* monoclinic Cd$_{2}$As$_{3}$Cl (No. 15), (110)-oriented surface: the study of adsorption in HSE06+D4 (starting from r2SCAN+rVV10's structures) ΔE$_{ads}$(CO) at the HSE06-D4 level -0.36 eV